scalar-relativistic r2SCAN run on isolated system of one neutral zinc atom and one neutral indium atom, lowest electronic state found finished: energy separation of the two lowest-lying electronic configurations found at an internuclear distance of 0.8 Å = 0.66 eV, energy separation of the two lowest-lying electronic configurations found at an internuclear distance of 1 Å = 0.44 eV, energy separation of the two lowest-lying electronic configurations found at an internuclear distance of 1.3 Å = 0.70 eV, energy separation of the two lowest-lying electronic configurations found at an internuclear distance of 1.4 Å = 0.34 eV, energy separation of the two lowest-lying electronic configurations found at an internuclear distance of 1.5 Å = 0.03 eV, energy separation of the two lowest-lying electronic configurations found at an internuclear distance of 1.6 Å = 0.24 eV
rev-vdW-DF2 run on the reaction CF3C(O)2CHC(O)O* → CF3C(O)O* + CHC(O)O* on Cu(111) (remark: not checked against measurements) finished: reaction energy at infinite separation of the adsorbed species = -0.36 eV